DFT results

When the gas-phase ion-pair formation e⁻ + BCl2(NHMe) → BCl(NHMe)⁺ + Cl⁻ + e⁻ is calculated with ωB97M-V//ωB97X-D3(BJ) (remark: not checked against measurements), the thermochemical threshold Eth(0 K) is 8.16 eV. We ran r2SCAN-D4//ωB97X-D3(BJ) on the gas-phase dissociative electron attachment e⁻ + TiCp(OMe)3 → TiCp(OMe)2⁻ + OCH3 (remark: not checked against measurements; a ground state's spin is unsure) and found that its thermochemical threshold Eth(0 K) is 3.73 eV. When electron-attachment-induced CO loss from gas-phase MnCl(CO)4 giving MnCl(CO)3⁻ is calculated with PBE0-D3(BJ)//ωB97X-D3(BJ) (remark: not checked against measurements; the double hybrid and the other functionals disagree), the thermochemical threshold Eth(0 K) is -1.11 eV. We ran CCSD(T)//ωB97X-D3(BJ) on dissociative electron ionisation of an isolated GeHFCl2 molecule into GeHCl2⁺, atomic fluorine and 2 outgoing electrons (remark: not checked against measurements) and found that its thermochemical threshold Eth(0 K) is 13.52 eV. When the gas-phase dissociative ionization e⁻ + AlH2(NEtMe) → AlH2⁺ + NEtMe + 2 e⁻ is calculated with B2GP-PLYP-D3(BJ)//ωB97X-D3(BJ) (remark: not checked against measurements), the thermochemical threshold Eth(0 K) is 11.10 eV. We ran r2SCAN-D4//ωB97X-D3(BJ) on the gas-phase dissociative electron attachment e⁻ + Rh(PF3)3 → Rh(PF3)2 + PF3⁻ (remark: not checked against measurements) and found that its thermochemical threshold Eth(0 K) is 1.69 eV. We ran r2SCAN-D4//ωB97X-D3(BJ) on the reaction AlH2(OH2)(g) + e⁻ → AlH2⁺(g) + H2O(g) + 2e⁻ (remark: not checked against measurements) and found that its thermochemical threshold Eth(0 K) is 7.95 eV. When the gas-phase ion-pair formation e⁻ + SnCp(OH) → Sn(OH)⁺ + Cp⁻ + e⁻ is calculated with B2GP-PLYP-D3(BJ)//ωB97X-D3(BJ) (remark: not checked against measurements), the thermochemical threshold Eth(0 K) is 7.64 eV. When the electron-induced loss of a singly charged chlorine cation from gas-phase CdCl2 leaving neutral CdCl and 2 free electrons is calculated with CCSD(T)//ωB97X-D3(BJ) (remark: not checked against measurements), the thermochemical threshold Eth(0 K) is 16.77 eV. We ran B2GP-PLYP-D3(BJ)//ωB97X-D3(BJ) on dissociative electron attachment to gas-phase OsH3 yielding OsH2⁻ + H (remark: not checked against measurements) and found that its thermochemical threshold Eth(0 K) is 1.59 eV. We ran PBE0-D3(BJ)//ωB97X-D3(BJ) on the reaction AsH(NH2)(g) + e⁻ → AsH⁺(g) + NH2(g) + 2e⁻ (remark: not checked against measurements) and found that its thermochemical threshold Eth(0 K) is 12.37 eV. We ran PBE0-D3(BJ)//ωB97X-D3(BJ) on ion-pair production in the gas phase (e + MoFCl4 → MoFCl3⁺ + Cl⁻ + e) (remark: not checked against measurements) and found that its thermochemical threshold Eth(0 K) is 7.53 eV.